Computed values

trigonal discandium carbide (P-3m1), substitutional titanium on the scandium site (TiSc), 1 in 18
functional: GGA-PBEsol
substitutional energy: -0.05 eV

monoclinic C4 Hf4 Mo1 N2 Nb1 (C2)
functional: HSE
mean atomic volume: 11.5 Å^3/atom

CsAgCl2 (P4/nmm), (100) surface, 9.9 Å film
functional: GGA-PBEsol
surface energy σ: 0.19 J m-2

tetragonal Co4 Nb1 Ti5 (P4/mmm)
functional: optB88-vdW
magnetization M: 0.23 μB/atom

tetragonal Nb1 O6 Ta2 (001) surface (P4_2/mnm), 13.0 Å film
functional: r²SCAN
work function Φ: 3.39 eV

Fe4 Sn6 Y1, (001) surface slab, about 9 Å thick (on the ordered crystal's own axes)
functional: r²SCAN
magnetization M: 0.84 μB/atom

orthorhombic PVO4 (Cmcm), neutral vanadium vacancy defect (Va(V)), 36-atom cell
functional: r²SCAN
remark: not the ground state
total magnetization of the cell: 7 μ_B
highest spin magnetic moment among all atomic sites: 1.623 μ_B

triclinic Al1 As1 Ga3 Sb3 (P1), neutral antimony vacancy defect (VSb) (site 2 of 3), 32-atom cell, from the pure elements
functional: r²SCAN
formation energy: 3.25 eV

pyrochlore lutetium titanate
functional: DD-PBE0
computed maximum bandgap in the neighbourhood of the Fermi energy: 4.413 eV
computed HOMO-LUMO energy gap ΔE_HL: 4.413 eV

tetragonal Cu4 Y1 (I4/mmm)
functional: r²SCAN+D3(BJ)-ATM
computed energy band gap: 0.00 eV

orthorhombic samarium oxyfluoride (001) surface (Pnma), 6.8 Å film
functional: GGA-PBEsol
highest spin magnetic moment among all atomic sites: 4.951 μ_B

monoclinic Hf2 S3 Se3 Zr1 (Cm)
functional: rev-vdW-DF2
mean atomic volume: 23.6 Å^3/atom

monoclinic Cs3 K4 S4 Tl1 (Pm)
functional: r²SCAN
remark: doubtful
orientationally averaged effective hole mass (harmonic average): 1.947 m_0

trigonal Al1 Cu1 Pt1 (P-3m1), neutral aluminum vacancy defect (VAl), 36-atom cell, from the pure elements
functional: GGA-PBEsol
formation energy: 2.33 eV

monoclinic Ba2 Bi2 S5 (100) surface (C2/m), 11.8 Å film
functional: LDA
conduction band minimum below the vacuum level: 2.78 eV

tetragonal In1 Pt2 Y2 (P4/mbm)
functional: r²SCAN
ΔH_f: -1.21 eV/atom